First-principles data

[DFT (PBE)] cubic ordered Mg₀.₇₅Zn₀.₂₅O (space group P4̄3m, #215): calculated density = 3.432 g cm⁻³, mean NN distance = 1.992 angstrom, cell parameter a = 4.609 angstrom, avg. distance from Zn to its 4 NNs = 2.018 angstrom, avg. distance from Mg to its 4 NNs = 1.988 angstrom
[DFT (PBEsol)] tetragonal Sr₂TiZrO₆ (space group P4/mcc, #124): calculated density = 5.325 g cm⁻³, mean NN distance = 2.106 angstrom, cell parameter a = 5.605 angstrom, unit-cell edge length c = 8.144 angstrom, avg. distance from Ti to its 6 NNs = 1.980 angstrom
[DFT (PBEsol)] orthorhombic CaSnTa₂O₇ (space group Imma, #74): calculated density = 7.232 g cm⁻³, mean NN distance = 2.059 angstrom, cell parameter a = 7.399 angstrom, cell parameter along the b axis = 7.467 angstrom, unit-cell edge length c = 10.52 angstrom, avg. distance from Ca to its 2 NNs = 2.246 angstrom
[r2SCAN meta-GGA] orthorhombic CuAg₅GaSn (space group Amm2, #38): calculated density = 9.563 g cm⁻³, mean NN distance = 2.839 angstrom, cell parameter a = 4.611 angstrom, cell parameter along the b axis = 5.828 angstrom, unit-cell edge length c = 10.23 angstrom, avg. distance from Cu to its 12 NNs = 2.886 angstrom
[DFT (PBEsol)] monoclinic PbSiGe₂ (space group Cm, #8): calculated density = 6.094 g cm⁻³, mean NN distance = 2.508 angstrom, cell parameter a = 13.81 angstrom, cell parameter along the b axis = 4.151 angstrom, unit-cell edge length c = 11.98 angstrom, lattice angle β of the conventional cell = 115.1 °
[DFT (PBE)] monoclinic Hf₆ZrTiN₈ (space group Cm, #8): calculated density = 11.84 g cm⁻³, mean NN distance = 2.250 angstrom, cell parameter a = 6.281 angstrom, cell parameter along the b axis = 10.85 angstrom, unit-cell edge length c = 6.280 angstrom, lattice angle β of the conventional cell = 120.0 °
[DFT (PBEsol)] HfTi3AuZn (space group Cm): calculated density = 9.538 g cm⁻³, mean NN distance = 2.764 angstrom, cell parameter a = 11.23 angstrom, cell parameter along the b axis = 3.063 angstrom, unit-cell edge length c = 6.141 angstrom, lattice angle β of the conventional cell = 105.5 °
[DFT (PBE)] monoclinic MgPb₄SnSe₆ (space group P2/m, #10): calculated density = 7.098 g cm⁻³, mean NN distance = 2.971 angstrom, cell parameter a = 7.451 angstrom, cell parameter along the b axis = 4.295 angstrom, unit-cell edge length c = 10.57 angstrom, lattice angle β of the conventional cell = 90.13 °
[r2SCAN meta-GGA] orthorhombic SiC₃ (space group Imm2, #44): calculated density = 3.289 g cm⁻³, mean NN distance = 1.627 angstrom, cell parameter a = 2.792 angstrom, cell parameter along the b axis = 9.429 angstrom, unit-cell edge length c = 4.920 angstrom, avg. distance from Si to its 4 NNs = 1.866 angstrom
[DFT (PBE)] WRuAl (space group P-62m): calculated density = 11.40 g cm⁻³, mean NN distance = 2.499 angstrom, cell parameter a = 6.224 angstrom, unit-cell edge length c = 4.061 angstrom, avg. distance from Al to its 3 NNs = 2.438 angstrom
[DFT (PBE)] orthorhombic Ti₂GeO₆ (space group C222, #21): calculated density = 2.536 g cm⁻³, mean NN distance = 1.784 angstrom, cell parameter a = 5.703 angstrom, cell parameter along the b axis = 9.759 angstrom, unit-cell edge length c = 6.221 angstrom, avg. distance from Ti to its 4 NNs = 1.818 angstrom
[DFT (PBEsol)] orthorhombic Tl₃VSe₂S₂ (space group Fmm2, #42): calculated density = 6.856 g cm⁻³, mean NN distance = 2.501 angstrom, cell parameter a = 10.38 angstrom, cell parameter along the b axis = 10.92 angstrom, unit-cell edge length c = 7.574 angstrom, mean nearest-neighbour distance of Se = 2.285 angstrom
[DFT (PBE)] monoclinic InGaAlBSb₄ (space group Cm, #8): calculated density = 5.190 g cm⁻³, mean NN distance = 2.527 angstrom, cell parameter a = 16.09 angstrom, cell parameter along the b axis = 4.274 angstrom, unit-cell edge length c = 7.443 angstrom, lattice angle β of the conventional cell = 117.5 °
[DFT (PBE)] rhombohedral BiGaO₃ (space group R32, #155): calculated density = 8.098 g cm⁻³, mean NN distance = 2.108 angstrom, cell parameter a = 5.628 angstrom, unit-cell edge length c = 14.65 angstrom, avg. distance from Ga to its 6 NNs = 2.083 angstrom
[DFT (PBE)] orthorhombic ordered Sc₀.₅Al₀.₅N (space group Pmn2₁, #31): calculated density = 3.394 g cm⁻³, mean NN distance = 1.952 angstrom, cell parameter a = 3.340 angstrom, cell parameter along the b axis = 5.992 angstrom, unit-cell edge length c = 4.887 angstrom, avg. distance from Sc to its 4 NNs = 2.114 angstrom
[DFT (PBEsol)] tetragonal ordered Pt₂Si₀.₅Ge₀.₅ (space group I4₁/amd, #141): calculated density = 15.39 g cm⁻³, mean NN distance = 2.482 angstrom, cell parameter a = 5.596 angstrom, unit-cell edge length c = 12.14 angstrom, avg. distance from Si to its 8 NNs = 2.477 angstrom, avg. distance from Ge to its 8 NNs = 2.511 angstrom
[DFT (PBEsol)] LaEuVPO8 (space group I-4m2): calculated density = 5.004 g cm⁻³, mean NN distance = 1.760 angstrom, cell parameter a = 7.259 angstrom, unit-cell edge length c = 6.308 angstrom, avg. distance from V to its 4 NNs = 1.708 angstrom, avg. distance from P to its 4 NNs = 1.557 angstrom
[DFT (PBE)] Cs2SnPbCl3Br3 (space group Pm): calculated density = 4.048 g cm⁻³, mean NN distance = 3.021 angstrom, cell parameter a = 7.978 angstrom, cell parameter along the b axis = 6.037 angstrom, unit-cell edge length c = 7.989 angstrom, lattice angle β of the conventional cell = 91.55 °
[DFT (PBEsol)] orthorhombic HfZrTi₂VN₅ (space group Imm2, #44): calculated density = 7.957 g cm⁻³, mean NN distance = 2.130 angstrom, cell parameter a = 3.059 angstrom, cell parameter along the b axis = 4.348 angstrom, unit-cell edge length c = 15.26 angstrom, avg. distance from Zr to its 6 NNs = 2.203 angstrom
[DFT (PBEsol)] monoclinic Ge₂SnN₄ (space group Pm, #6): calculated density = 5.580 g cm⁻³, mean NN distance = 1.867 angstrom, cell parameter a = 8.226 angstrom, cell parameter along the b axis = 3.192 angstrom, unit-cell edge length c = 8.249 angstrom, lattice angle β of the conventional cell = 118.4 °
[DFT (PBEsol)] tetragonal SrCa₅Nb₂O₈ (space group I4/mmm, #139): calculated density = 4.894 g cm⁻³, mean NN distance = 2.313 angstrom, cell parameter a = 6.607 angstrom, unit-cell edge length c = 9.355 angstrom, avg. distance from Ca to its 6 NNs = 2.325 angstrom, avg. distance from Sr to its 6 NNs = 2.400 angstrom
[DFT (PBEsol)] monoclinic PdPtGeSi (space group Pm, #6): calculated density = 10.86 g cm⁻³, mean NN distance = 2.445 angstrom, cell parameter a = 5.637 angstrom, cell parameter along the b axis = 3.594 angstrom, unit-cell edge length c = 6.072 angstrom, lattice angle β of the conventional cell = 90.42 °
[DFT (PBE)] orthorhombic GaAl₂As₃ (space group Imm2, #44): calculated density = 4.091 g cm⁻³, mean NN distance = 2.481 angstrom, cell parameter a = 4.057 angstrom, cell parameter along the b axis = 12.17 angstrom, unit-cell edge length c = 5.731 angstrom, avg. distance from As to its 4 NNs = 2.483 angstrom
[DFT (PBE)] orthorhombic ordered Ge₀.₂₅Sn₀.₇₅O₂ (space group Immm, #71): calculated density = 6.472 g cm⁻³, mean NN distance = 1.992 angstrom, cell parameter a = 6.320 angstrom, cell parameter along the b axis = 6.715 angstrom, unit-cell edge length c = 6.732 angstrom, avg. distance from Sn to its 6 NNs = 2.083 angstrom